With r²SCAN, we obtain for the (10-10) surface of MgTe (space group P6422) (14.2 Å film) an ionization energy of 5.96 eV.
Calculations on In substituting for Sn (next to 3 Ge and 1 Si) in Sn2Ge5Si (space group P3m1) (1 in 8) with r²SCAN (remark: doubtful: it includes the strain energy of another functional's geometry) yield a substitution energy E_sub of 0.19 eV.
Calculations on a V_Ta^{0} center in ordered Ta0.25Nb0.75Sb (space group Pmm2) (32-atom simulation cell, with respect to the elemental phases) with MACE-MPA-0 (machine-learned potential) yield a formation energy E_f of -0.18 eV.
Calculations on a V_N^{0} center in titanium zinc tin nitride (Ti4ZnSnN2) (space group P-6m2) (32-atom simulation cell, with respect to the elemental phases) with MACE-MPA-0 (machine-learned potential) yield a formation energy E_f of 4.24 eV.